Simulation summary

| formula | symmetry | system | functional | remark | result |
|---|---|---|---|---|---|
| Li2BaTe2 | I4/mmm | - | DFT (PBEsol) | without LO-TO splitting | highest zone-center phonon 347 cm-1 |
| triclinic Ta₈MnMo | P-1 | under 7.5 GPa pressure | HSE06 hybrid DFT | - | density of states within about 0.2 eV of the Fermi level 0.699 states/eV per atom |
| hexagonal AgPdH₃ | P6₃/mmc | - | MGGAC | - | density of states within about 0.2 eV of the Fermi level 0.130 states/eV per atom |
| 1T-SnSSe | - | +3% strain along the [11-20] axis, no transverse cell relaxation | PET-OMAD-S+D3(BJ) (machine-learned potential) | - | energy relative to the unstrained cell 6.983 meV/atom; uniaxial stress, positive in tension 3.219 GPa |
| Sr2ZnCd3Al2Si2 | C2 | - | r2SCAN meta-GGA | - | lowest optical phonon at the zone centre (negative if imaginary) 71.91 cm⁻¹ |
| tetragonal NaTbO₂ | I4₁/amd | - | r2SCAN meta-GGA | - | volume 13.8 Å³/atom |
| tetragonal Ag₂HgSiS₄ | I-42m | - | PET-OMat-S (machine-learned potential) | - | shear modulus (Hill average) 18.84 GPa; Young's modulus (Hill average) 50.75 GPa; elastic constant C11 70.59 GPa; elastic constant C12 47.72 GPa; elastic constant C13 46.59 GPa; elastic constant C33 73.00 GPa |
| cubic HfPt₃B | Pm-3m | at the lattice parameters of HfRh₃B | MS2 | - | density of states within about 0.2 eV of the Fermi level 0.715 states/eV per atom |